Ti incorporated on the Ge sublattice (Ti_Ge) in hexagonal germania (charge +1, spin 1/2, about C1 symmetry) was studied in DD-PBE0 on HSE06 geometries (remark: a lower, rearranged state exists), where its summed spin population Σρ(Ge) equals -0.01 electrons, its summed spin population Σρ(O) equals 1.05 electrons and its summed spin population Σρ(Ti) equals -0.04 electrons.
Within r2SCAN meta-GGA, Zn2SnO4 (P4122) doped with 1.5×10^21 cm^-3 Hf on Sn sites (12.5% substitution) (periodic array of neutral dopants, at the undoped r2SCAN lattice, no spin-orbit coupling) (remark: not checked against measurements) is found to have a v_doped/v_undoped (conduction band velocity, supercell folding corrected, at the filling level for one electron per dopant) of 0.99, an unfolded conduction band (CB) weight at the Fermi level for an electron density equal to the dopant density of 96 %, a fraction of conduction-band weight on hafnium at the level one electron per dopant would fill to of 0.8 % and a fraction of the conduction band on the replaced host atom prior to doping, at the filling level for one electron per dopant of 2.7 %.